| Compound | Space group | Case | Theory | Remark | Result |
|---|---|---|---|---|---|
| Al₂InN₃ | Cm | - | PET-OMAD-S (machine-learned potential) | - | V/N 12.1 Å³ per atom |
| Ba₂H₂Se | P3̄m1 | Va_{H}⁰, supercell size: 30 atoms | r2SCANh | - | computed largest E_g near the Fermi energy 2.206 eV; computed energy separation between the highest filled and lowest empty states 0.565 eV; net spin magnetization integrated over the cell 1 μB; max. atomic spin moment m_s 0.026 μB |
| AsIn₃Sb₂ | Cm | As_{Sb}⁰ (next to 5 In and 1 Sb), 24-atom supercell, referenced to the pure elements | r²SCAN | doubtful: it includes the strain energy of another functional's geometry | formation energy -0.17 eV |
| RbNbS3 | Cm | - | DD-r2SCANH | - | computed largest E_g near the Fermi energy 1.729 eV; computed energy separation between the highest filled and lowest empty states 1.729 eV |
| AlBN₂ | P4̄m2 | Va_{Al}⁰, supercell size: 32 atoms | r²SCAN | doubtful: the moment doesn't fit the electron count, so bands are partly filled on this k-mesh | net spin magnetization integrated over the cell 0.875 μB; max. atomic spin moment m_s 0.242 μB |
| Au₈Ga₂Sc(001) surface | C2/m | 6.5 Å thin film | r²SCAN | doubtful: it includes the strain energy of another functional's geometry | surface energy σ 0.75 J m⁻² |
| Cl₃I₃K₂Mn | Fmm2 | - | PET-OMat-S (machine-learned potential) | - | V/N 34.5 Å³ per atom |
| CdMgO₃Zn | Cmc2₁ | - | r²SCAN | doubtful: it includes the strain energy of another functional's geometry | E_form -1.91 eV/atom |
| M-type gadolinium orthotantalate | C2/c | Cl_{O} (4-fold site), 1 in every 16 substituted | PBEsol | - | net spin magnetization integrated over the cell 27 μB; max. atomic spin moment m_s 6.769 μB |
| barium tetrafluoridobromate(III) | I4̄ | - | HSEsol | - | computed largest E_g near the Fermi energy 5.149 eV; computed energy separation between the highest filled and lowest empty states 5.149 eV |
| wurtsalt N₂ZnZr(112̄0) surface | - | 6.5 Å thin film | HSE06 | - | average nearest-neighbor distance 1.945 Å; slab thickness between the outermost nuclei 5.161 Å; minimum interatomic distance 1.845 Å |
| Hg₂MgTe₃(100) surface | Imm2 | 9.2 Å thin film | LDA | doubtful: it includes the strain energy of another functional's geometry | surface energy σ 0.30 J m⁻² |
| Be₃Cd₂Se₇Zn₂ | Cm | As_{Se} (site 2 of 7), 1 in every 21 substituted | HSE06 | - | computed energy separation between the highest filled and lowest empty states 0.000 eV |
| GaAl3Sb4 | P3m1 | neutral Sb vacancy (site 1 of 4), 32-atom cell, from the pure elements | PET-OMat-S (machine-learned potential) | - | formation energy 3.12 eV |
| Mo₃Si₃Ti₂(010) surface | Ibam | 9.7 Å thin film | PBEsol | - | surface energy σ 2.79 J m⁻² |
| Al₃MnSc₃Si₂(101̄0) surface | P6̄2m | 5.7 Å thin film | HSE06 | not the ground state | computed energy band gap 0.00 eV |
| NaSSbSe | P2/m | - | PET-OMat-S (machine-learned potential) | - | K_0 38 GPa |
| Ba₂Ir₃O₈ | C2/m | Va_{O}⁰ (site 2 of 3), 26-atom supercell, referenced to the pure elements | r²SCAN | - | formation energy 3.12 eV |
| Fr₂PdSe₂ | Immm | - | MN15 | - | computed largest E_g near the Fermi energy 3.267 eV; computed energy separation between the highest filled and lowest empty states 3.267 eV |
| ClINbSe₂ | P1̄ | S_{Cl}, 1 in every 6 substituted | r2SCAN+rVV10 | - | net spin magnetization integrated over the cell 1 μB; max. atomic spin moment m_s 0.522 μB |
| PdCu2 | I4/mmm | (001) surface, 4.5 Å film | LDA | doubtful: it includes the strain energy of another functional's geometry | surface energy σ 2.07 J m⁻² |
| ordered In₀.₅Ga₀.₅Se | C2/m | isolated sheet, 1 ML | PBEsol+D3 | - | conduction band minimum below the vacuum level 4.03 eV |
| ordered In₀.₂Ga₀.₈As₀.₂Sb₀.₈ | R3m | - | r²SCAN | - | electronic density of states near the Fermi level (within about 0.2 eV) 0.032 states/eV per atom |
| Ag₂GeS₃(100) surface | Imm2 | 7.6 Å thin film | HSE06 | - | conduction band minimum below the vacuum level 3.95 eV |